crystal, space group, functional, result, measured
monoclinic Mg₈SbP₃N₁₂, Cm, r2SCAN+rVV10, density 3.50 g cm⁻³; decomposition energy (negative if stable) 38 meV atom⁻¹; cohesive energy (E_coh) 4.56 eV per atom, -
trigonal Y₂Ge₃S₃Br₃, P3̄1m, DFT-r2SCAN, density 3.77 g cm⁻³; decomposition energy (negative if stable) 44 meV atom⁻¹; cohesive energy (E_coh) 4.35 eV per atom, -
rhombohedral Zr₂AsTe₂, R3̄m, rev-vdW-DF2, density 6.62 g cm⁻³; decomposition energy (negative if stable) -25 meV atom⁻¹; DOS(E_F) 0.40 per eV per atom, -
NH4CuF3, I4/mcm, DFT-r2SCAN, density 3.42 g cm⁻³; cohesive energy (E_coh) 3.54 eV per atom; DOS(E_F) 0.105 per eV per atom, -
LiRu16Zn2Al, C2/m, DFT-r2SCAN, density 10.90 g cm⁻³; decomposition energy (negative if stable) 76 meV atom⁻¹; cohesive energy (E_coh) 5.48 eV per atom; DOS(E_F) 0.64 per eV per atom, -
monoclinic Hf₂TaO₅N, P2₁/c, DFT-r2SCAN, density 10.33 g cm⁻³; decomposition energy (negative if stable) 28 meV atom⁻¹; cohesive energy (E_coh) 7.64 eV per atom, -
trigonal ScBr₂, P3̄m1, r2SCAN+D4, density 4.26 g cm⁻³; decomposition energy (negative if stable) 40 meV atom⁻¹; DOS(E_F) 0.54 per eV per atom, -
BaCu2Si, Pmmn, DFT-r2SCAN, density 5.75 g cm⁻³; decomposition energy (negative if stable) 6 meV atom⁻¹; cohesive energy (E_coh) 3.91 eV per atom; DOS(E_F) 0.28 per eV per atom, -
K5Mo2O8(OH)·H2O, P21/m, DFT-r2SCAN, density 2.63 g cm⁻³; decomposition energy (negative if stable) 29 meV atom⁻¹; cohesive energy (E_coh) 4.51 eV per atom, -
trigonal Ir₄Cu₂Ga₉, P31m, DFT-r2SCAN, density 10.79 g cm⁻³; decomposition energy (negative if stable) 33 meV atom⁻¹; cohesive energy (E_coh) 4.50 eV per atom; DOS(E_F) 0.26 per eV per atom, -
orthorhombic Sc₃Si₂S, Pmmn, DFT-r2SCAN, density 3.44 g cm⁻³; cohesive energy (E_coh) 5.35 eV per atom; DOS(E_F) 0.543 per eV per atom, -
tetragonal ZrAgH, P4/nmm, DFT-r2SCAN, density 7.88 g cm⁻³; decomposition energy (negative if stable) 57 meV atom⁻¹; cohesive energy (E_coh) 3.93 eV per atom; DOS(E_F) 0.52 per eV per atom, -
trigonal Rb₃BaIn₂Hf₂SbO₁₂, P3m1, DFT-PBEsol, density 7.13 g cm⁻³; decomposition energy (negative if stable) 49 meV atom⁻¹, -
ZrIrZn, Cmcm, DFT-r2SCAN, density 11.33 g cm⁻³; decomposition energy (negative if stable) -118 meV atom⁻¹; cohesive energy (E_coh) 5.57 eV per atom; DOS(E_F) 0.37 per eV per atom, -
V2O5, I4/m, DFT-r2SCAN, density 2.55 g cm⁻³; decomposition energy (negative if stable) 39 meV atom⁻¹; cohesive energy (E_coh) 5.80 eV per atom, "V2O5 (Pmmn): density 3358 kg/m³, cohesive energy 5.68 eV per atom (atomization enthalpy at 298 K, from measured heats, thermochemical cycle)"
orthorhombic K₂AgNbS₄, Fddd, r2SCAN+rVV10, density 3.09 g cm⁻³; decomposition energy (negative if stable) 38 meV atom⁻¹; cohesive energy (E_coh) 4.12 eV per atom, -
orthorhombic Y₂CoAl, Pnma, DFT-r2SCAN, density 4.78 g cm⁻³; decomposition energy (negative if stable) 99 meV atom⁻¹; cohesive energy (E_coh) 4.35 eV per atom; DOS(E_F) 0.68 per eV per atom, -
monoclinic Ni₂Cr₃O₁₂, P2₁/c, DFT-r2SCAN, density 3.55 g cm⁻³; decomposition energy (negative if stable) 74 meV atom⁻¹; cohesive energy (E_coh) 4.66 eV per atom, -
triclinic Tb₁₉As₇Se₁₈, P1, r2SCAN+rVV10, density 6.80 g cm⁻³; decomposition energy (negative if stable) 27 meV atom⁻¹, -
rhombohedral Cd₂TeS, R3m, r2SCAN+rVV10, density 5.40 g cm⁻³; decomposition energy (negative if stable) 52 meV atom⁻¹; cohesive energy (E_coh) 2.66 eV per atom, -
tetragonal Sc₂Si₂O₇, P4₁2₁2, DFT-r2SCAN, density 3.64 g cm⁻³; decomposition energy (negative if stable) 26 meV atom⁻¹; cohesive energy (E_coh) 6.80 eV per atom, "Sc2Si2O7 (thortveitite, C2/m): density 3.3 g/cm³"
LiAg2GaF6, P21/c, DFT-r2SCAN, density 5.81 g cm⁻³; decomposition energy (negative if stable) -13 meV atom⁻¹; cohesive energy (E_coh) 3.85 eV per atom, -
hexagonal Rb₄Nb₄Mo₃O₁₄, P6̄, DFT-r2SCAN, density 5.67 g cm⁻³; decomposition energy (negative if stable) 30 meV atom⁻¹; cohesive energy (E_coh) 5.80 eV per atom, -
triclinic Y₆Mg₃O₂N₂Se₆F₂, P1̄, r2SCAN+rVV10, density 4.99 g cm⁻³; decomposition energy (negative if stable) 98 meV atom⁻¹; cohesive energy (E_coh) 5.56 eV per atom, -
monoclinic GeSi₂O₆, C2/c, DFT-r2SCAN, density 3.24 g cm⁻³; decomposition energy (negative if stable) 32 meV atom⁻¹; cohesive energy (E_coh) 5.95 eV per atom, -
trigonal PbBiHf₄N₃, P3m1, DFT-r2SCAN, density 12.67 g cm⁻³; decomposition energy (negative if stable) 68 meV atom⁻¹; cohesive energy (E_coh) 6.26 eV per atom; DOS(E_F) 0.30 per eV per atom, -
ScPt5Ga2, I4/mmm, DFT-r2SCAN, density 15.81 g cm⁻³; decomposition energy (negative if stable) 29 meV atom⁻¹; cohesive energy (E_coh) 5.65 eV per atom; DOS(E_F) 0.18 per eV per atom, -
tetragonal Mo₁₉Si₅B₁₆, P4̄m2, DFT-r2SCAN, density 8.13 g cm⁻³; decomposition energy (negative if stable) 7 meV atom⁻¹; cohesive energy (E_coh) 6.24 eV per atom; DOS(E_F) 0.28 per eV per atom, -
trigonal Zr₁₆Co₂As₁₇, P3̄m1, DFT-r2SCAN, density 6.75 g cm⁻³; decomposition energy (negative if stable) 48 meV atom⁻¹; cohesive energy (E_coh) 5.45 eV per atom; DOS(E_F) 0.31 per eV per atom, -
monoclinic RbCa₂Th₂Ti₄VO₁₆, C2/c, DFT-r2SCAN, density 5.64 g cm⁻³; decomposition energy (negative if stable) 45 meV atom⁻¹; cohesive energy (E_coh) 6.70 eV per atom, -
cubic Sc₃ZrP₄, Pm3̄m, r2SCAN+rVV10, density 3.92 g cm⁻³; decomposition energy (negative if stable) -1 meV atom⁻¹; cohesive energy (E_coh) 5.79 eV per atom; DOS(E_F) 0.21 per eV per atom, -
monoclinic Gd₁₃Bi₃O₂₄, Pm, DFT-r2SCAN, density 8.76 g cm⁻³; cohesive energy (E_coh) 6.40 eV per atom, -